Computed values

compound & system & functional & remark & result \\
\hline
amorphous multicomponent oxide with In, Ga and Zn cations in a mole ratio of 2:1:3 & O atom (bonded to 1 In and 2 Ga; 3.38 Å from the defect) at an O vacancy holding one H (charge +1; as H on metal; the missing O was bonded to 3 In and 1 Zn; nearest metals In at 2.0 Å, In at 2.1 Å, Zn at 2.5 Å, In at 2.6 Å and Zn at 3.2 Å) & DFT-r2SCAN & not checked against measurements; a learned potential made the glass; without the cell's charged background, about 0.2 eV higher per unit of positive charge; with the core hole its sign may differ & O 1s binding energy shift without final-state effects, relative to the O average in the defect-free film 0.31 eV; change in the atom's initial-state O 1s binding energy on introducing the defect 0.21 eV \\
amorphous La2O3 & reaction La-O + H2O → La-OH + H-O of one molecule with one La-O bond, at one 2.39 Å bond picked for a low product, with the attacked La bonded to 6 O, and the leaving O to 3 La at angles of 105° and 106° to the bond & PBE0-D3(BJ) on r²SCAN+rVV10 geometries & a learned potential made the glass & calculated band gap at Γ of the host cell before the molecule is added 5.65 eV \\
an N dangling bond (backed by two Al and one Ga) with added F near the interface of Si3N4 on the polar faces of Al0.25Ga0.75N & 1.0 Å into the Al0.25Ga0.75N from interface 2, the N face, (000-1), of Al0.25Ga0.75N against Si3N4 & DFT-r2SCAN & one site in one model; the site was built around H, so may be tight; a lower structure may be missing; a nearby site is lower; a lower state of another sort isn't counted; not checked against measurements & energy required to remove the F atom to a free neutral atom at fixed defect charge 0 2.77 eV; energy cost of removing the bound F as a free atom with the Fermi energy at the valence band edge E$_{v}$ of Al$_{0.25}$Ga$_{0.75}$N 2.77 eV \\
Zr diffusion in fcc Al (bulk) & - & RPBE & the same calculation in r2SCAN missed its lab check & E$_{m}$ of the substitutional Zr–Al vacancy pair 1.23 eV \\